Compound; System; Method; Remark; Effective phonon energy ħΩ in charge state +2, along the +2/+1 configuration coordinate [meV]; Reorganisation energy λ for q = +1, starting at the q = +2 equilibrium geometry [eV]; Huang–Rhys factor on the q = +1 potential energy surface, starting from the q = +2 structure; Effective phonon energy ħΩ in charge state +1, along the +2/+1 configuration coordinate [meV]; Free-to-bound emission linewidth at 0 K (electron capture in charge state +2) [eV]
monoclinic HfO2; Fe_{Hf} center, overall spin moment 6 μB when the defect charge is +2, 5 μB when it is +1; HSE06; "the same atoms are lower as another defect; the spin is unsure; such values missed their lab check"; 27; 1.19; 33; 30; 0.49